DFT results

Calculations on Pt substituting for Ir in tetragonal Mg$_{3}$TaIr$_{4}$ [P4/mmm] (1/16 substitution) with HSE06 hybrid DFT (remark: doubtful: it includes the strain energy of another functional's geometry) yield a substitution energy of -0.4 eV.
With HSE06 hybrid DFT, we obtain for Hf substituting for Zr (3-fold site) in Zr3AlC2 MAX phase [P63/mmc] (1 in 24) a substitution energy of 0.0 eV.
With r2SCAN+D3(BJ)+SOC, we obtain for vanadium substituting for Ta (8-fold site) in hexagonal Ta$_{4}$Al$_{3}$ [P6/mmm] (1/16 substitution) (remark: doubtful: it includes the strain energy of another functional's geometry) a substitution energy of 0.0 eV.
With OFR2, we obtain for Pd substituting for Ni (4-fold site) in orthorhombic Ca$_{2}$RhNi$_{3}$Sb$_{4}$ [C222] (1/9 substitution) (remark: doubtful: it includes the strain energy of another functional's geometry) a substitution energy of -0.7 eV.
Calculations on Pt substituting for Ag (4-fold site) in orthorhombic LaAg$_{2}$Al$_{2}$ [Cmme] (1/12 substitution) with r2SCAN+SOC (remark: doubtful: it includes the strain energy of another functional's geometry) yield a substitution energy of -1.8 eV.
With r2SCAN-L, we obtain for Cu substituting for Co (6-fold site) in hexagonal Co$_{2}$Al$_{5}$ [P6$_{3}$/mmc] (1/8 substitution) (remark: doubtful: it includes the strain energy of another functional's geometry) a substitution energy of 1.5 eV.
With PET-OMat-S+D3(BJ) (machine-learned potential), we obtain for Cd substituting for Lu in M'-LuTaO$_{4}$ (1/4 substitution) a substitution energy of 8.5 eV.
Calculations on As substituting for N in pyrite-type GeN$_{2}$ (1/16 substitution) with mBEEF (remark: doubtful: it includes the strain energy of another functional's geometry) yield a substitution energy of 3.9 eV.
With PET-OMat-S (machine-learned potential), we obtain for As substituting for Te (site 2 of 2) in W2S2SeTe [P3m1] (1 in 6) (remark: doubtful: it includes the strain energy of another functional's geometry) a substitution energy of 0.0 eV.
With HSE06 hybrid DFT, we obtain for Mg substituting for Sn in chalcopyrite CdSnAs$_{2}$ [I-42d] (1/8 substitution) (remark: doubtful: it includes the strain energy of another functional's geometry) a substitution energy of 0.9 eV.
Calculations on Hf substituting for Sc in tetragonal ScGeTaO$_{6}$ [P4$_{2}$nm] (1/4 substitution) with r2SCAN meta-GGA (remark: doubtful) yield a substitution energy of 1.0 eV.
With r2SCAN meta-GGA, we obtain for Sb substituting for Sn in Sn2GeTe4 [P-1] (1 in 10) a substitution energy of 0.3 eV.
With r2SCAN meta-GGA, we obtain for Ag substituting for Au in orthorhombic Y$_{7}$Au$_{2}$Te$_{2}$ [Imm2] (1/6 substitution) a substitution energy of 1.5 eV.
With r2SCAN meta-GGA, we obtain for Sb substituting for Sn in hexagonal Y$_{5}$Sn$_{3}$ [P6$_{3}$/mcm] (1/12 substitution) a substitution energy of -0.7 eV.
With HSE06 hybrid DFT, we obtain for Re substituting for Ge in alpha-GeTe (1/27 substitution) a substitution energy of 2.6 eV.
With MACE-MPA-0 (machine-learned potential), we obtain for Cu substituting for Mg in tetragonal MgY$_{2}$Te$_{4}$ [I4$_{1}$/amd] (1/4 substitution) a substitution energy of 1.7 eV.
With HSE06 hybrid DFT, we obtain for Fe substituting for W in omega-WB$_{2}$ (1/16 substitution) a substitution energy of 1.1 eV.
Calculations on Te substituting for S (next to 3 Co and 1 S) in rhombohedral Co$_{3}$CuS$_{8}$ [R-3] (1/16 substitution) with HSE06 hybrid DFT yield a substitution energy of 0.7 eV.
With BEEF-vdW, we obtain for Bi substituting for In (site 2 of 2) in trigonal Sc$_{9}$In$_{3}$N$_{2}$ [P-3m1] (1/6 substitution) a substitution energy of 0.2 eV.
Calculations on Ba substituting for Ta (site 2 of 2) in 6R-TaSe2 [R3m] (1 in 8) with r2SCAN+D3(BJ) yield a substitution energy of 2.5 eV.
Calculations on As substituting for S (site 1 of 4) in trigonal Hf$_{4}$S$_{4}$Se$_{3}$Te [P3m1] (1/12 substitution) with DFT-LDA (remark: doubtful: it includes the strain energy of another functional's geometry) yield a substitution energy of 2.4 eV.
With HSE06 hybrid DFT, we obtain for Ag substituting for Au in V5Au [Cmmm] (1 in 4) a substitution energy of 1.3 eV.
Calculations on Sn substituting for Ga (site 2 of 6) in a sheet of Ga$_{6}$Te$_{5}$Se (1/18 substitution) with DFT (PBEsol) (remark: doubtful) yield a substitution energy of 0.9 eV.
Calculations on Os substituting for Fe in tetragonal FePd$_{5}$Au$_{2}$ [I4/mmm] (1/4 substitution) with DFT (PBEsol) yield a substitution energy of 1.7 eV.
Calculations on Hg substituting for Ga in rhombohedral Pt$_{3}$GaO$_{8}$ [R-3m] (1/4 substitution) with PET-OMat-S (machine-learned potential) (remark: doubtful: it includes the strain energy of another functional's geometry) yield a substitution energy of 5.1 eV.
With HSE06 hybrid DFT, we obtain for Mg substituting for Zn (site 2 of 2) in orthorhombic Zn$_{3}$Sn$_{2}$O$_{7}$ [Cmc2$_{1}$] (1/12 substitution) a substitution energy of -2.6 eV.
With optB88-vdW, we obtain for Ti substituting for Sc (13-fold site) in rhombohedral Sc$_{3}$Ge$_{2}$ [R-3] (1/18 substitution) (remark: doubtful: it includes the strain energy of another functional's geometry) a substitution energy of 0.6 eV.
Calculations on Hf substituting for Sc (next to 6 S) in cubic Sc$_{4}$SeS$_{3}$ [Pm-3m] (1/16 substitution) with r2SCAN meta-GGA (remark: doubtful) yield a substitution energy of 1.6 eV.
Calculations on Mo substituting for W in cubic TiTa$_{6}$W [Pm-3] (1/4 substitution) with PET-OMat-S (machine-learned potential) yield a substitution energy of 0.0 eV.
Calculations on Ga substituting for Mo in Cr3Si-type Mo$_{3}$Sn (1/24 substitution) with PET-OMAD-S (machine-learned potential) yield a substitution energy of 0.9 eV.
Calculations on Al substituting for Zn in orthorhombic MgCdZn$_{2}$O$_{4}$ [Pmm2] (1/8 substitution) with HSE06 hybrid DFT (remark: doubtful: it includes the strain energy of another functional's geometry) yield a substitution energy of -2.9 eV.
Calculations on Pb substituting for Bi in monoclinic ScTl$_{2}$BiS$_{4}$ [P2/m] (1/4 substitution) with rev-vdW-DF2 (remark: doubtful: it includes the strain energy of another functional's geometry) yield a substitution energy of 0.3 eV.